Calculated properties

When Ba3SrBi2S (Immm) is calculated with DFT-PBEsol (remark: doubtful: the cell and its end members may not have kept one structure), the ΔE_mix vs. I4/mmm Sr4Bi2S and I4/mmm Ba4Bi2S is -30.72 meV per atom.